{"compound": "Hf2CSe MAX phase", "system": "(0001) in-plane biaxial strain of +0.8%", "method": "PBEsol", "calculated bandgap energy [eV]": 0.0}
{"compound": "Au4Mn2Li3", "space_group": "C2/m", "method": "PBEsol", "average distance from the Mn site to its 12 nearest neighbors [Å]": 2.778}
{"compound": "Ti3MoAl2", "space_group": "Cmmm, orthorhombic", "system": "(100) in-plane biaxial strain of +3%", "method": "PET-MAD-S 1.6 (machine-learned potential)", "atomic volume [A^3/atom]": 17}
{"compound": "BaTi2InO6", "space_group": "Cm", "method": "MS-PBEl", "remark": "doubtful: it includes the strain energy of another functional's geometry", "ΔEf [eV per atom]": -2.5}
{"compound": "Cs2SO3", "space_group": "P-3m1", "method": "PBEsol", "lowest ω_opt(Γ) (< 0 if imaginary) [1/cm]": 33.50, "average ε∞": 2.800, "static refractive index n(0) averaged over directions": 1.673, "ne − no": -0.034}
{"compound": "SrMgSi", "space_group": "Pnma", "system": "+2% uniaxial strain along [100]", "method": "r2SCAN", "atomic volume [A^3/atom]": 26}
{"compound": "Hg4SSe2Te", "space_group": "P-4m2, tetragonal", "method": "MACE-MPA-0+D3(BJ) (machine-learned potential)", "remark": "without LO-TO splitting", "ω_max(Γ) [1/cm]": 206}
{"compound": "Hf4C2AsSe", "space_group": "P-6m2, hexagonal", "system": "(0001) in-plane biaxial strain of -2.25%", "method": "TPSS", "near-Fermi-level density of states (DOS, window half-width ≈ 0.2 eV) [states/eV per atom]": 0.286}
{"compound": "Rb2TeO2F4", "space_group": "I4/m, tetragonal", "method": "DD-r2SCANH", "calculated smallest valence-to-conduction band gap at the same k-point [eV]": 8.487}
{"compound": "CoPd2Zn", "space_group": "P4mm", "system": "+0.75% biaxial strain in the (001) plane", "method": "PBEsol+DMFT", "largest paramagnetic-state d-shell local moment at long times [μB]": 1.530, "highest instantaneous on-site magnetic moment of the d electrons [μB]": 1.797, "quasiparticle mass renormalisation": 6.259}
{"compound": "Ti2Cu4Ni2B", "space_group": "I4/mmm, tetragonal", "system": "keeping the Ti2Rh4Ni2B lattice", "method": "HSE06", "near-Fermi-level density of states (DOS, window half-width ≈ 0.2 eV) [states/eV per atom]": 0.446, "spin polarization P close to the Fermi level [%]": 35.80, "largest single-site spin moment (m_max) [μB]": 1.285}
{"compound": "MgY2Ni4Si3", "space_group": "P-4m2, tetragonal", "system": "+1.5% equibiaxial strain in (110), other strain components zero", "method": "HSE12", "calculated bandgap energy [eV]": 0.0}
{"compound": "InGaSSe", "space_group": "R3m, rhombohedral", "system": "(0001) in-plane biaxial strain of -1.6%", "method": "CHGNet 0.3.0+D3(BJ) (machine-learned potential)", "atomic volume [A^3/atom]": 24}
{"compound": "ferroelectric LiTaO3", "method": "PBEsol", "remark": "doubtful", "me* [mₑ]": 0.94}
{"compound": "LiF5", "space_group": "I4_1/amd, tetragonal", "method": "LDA", "calculated bandgap energy [eV]": 1.1}
{"compound": "Pt2Ni9Ge", "space_group": "I4/mmm, tetragonal", "system": "I4/mmm configuration, 56% heteroatomic pairs", "method": "PBEsol+DMFT", "largest paramagnetic-state d-shell local moment at long times [μB]": 0.296, "highest instantaneous on-site magnetic moment of the d electrons [μB]": 1.045, "quasiparticle mass renormalisation": 1.866}
{"compound": "Na2MnSiSe4", "space_group": "P-4, tetragonal", "method": "r2SCAN", "remark": "doubtful: it relaxed to a cell whose proportions differ from the given one's by over 8%", "me* [mₑ]": 2.91}
{"compound": "Li3PSe4", "space_group": "Pmn2_1, orthorhombic", "method": "r2SCAN", "mass density [g/cm³]": 3.291, "⟨dNN⟩ [Å]": 2.327, "lattice parameter along the a axis [Å]": 8.185, "lattice constant b [Å]": 6.921, "c-axis length [Å]": 6.550, "average distance from the Li site to its 4 nearest neighbors [Å]": 2.571}
{"compound": "Mn2Pd8Ga", "space_group": "C2/m, monoclinic", "method": "PET-OMat-S (machine-learned potential)", "remark": "not the ground state; without LO-TO splitting", "ω_max(Γ) [1/cm]": 216}
{"compound": "ZrTiNbSb", "space_group": "I4/mmm, tetragonal", "method": "r2SCAN", "atomic volume [A^3/atom]": 20}
{"compound": "PdPtNiGa", "space_group": "P4/nmm", "method": "HSE06", "ΔEf [eV per atom]": -0.5}
{"compound": "HfRu5Si4", "space_group": "P4/mmm, tetragonal", "method": "HSE06", "calculated bandgap energy [eV]": 0.0}
{"compound": "BiO2", "space_group": "I4_1/amd, tetragonal", "method": "LDA", "near-Fermi-level density of states (DOS, window half-width ≈ 0.2 eV) [states/eV per atom]": 0.258, "Hill shear modulus [GPa]": 15.68, "VRH Young's modulus [GPa]": 45.01, "Poisson's ratio νH in the Hill approximation": 0.435}
{"compound": "LiGe2P3", "space_group": "Cm, monoclinic", "method": "PET-OMat-S (machine-learned potential)", "ΔEf [eV per atom]": -0.1}